Simulation summary

| formula | space group | method | energy of formation [eV/atom] |
|---|---|---|---|
| Bi12 Ca5 Gd1 K1 Sr5 Zn6 | #8 | r²SCAN+rVV10 | -0.81 |
| C3 N3 Y2 Zr4 | #156 | DFT-r2SCAN | -1.46 |
| Ba2 Ge2 O7 Sr1 | #139 | DFT-r2SCAN | -2.50 |
| Hf2 N6 Rb1 Zr3 | #187 | DFT-r2SCAN | -1.73 |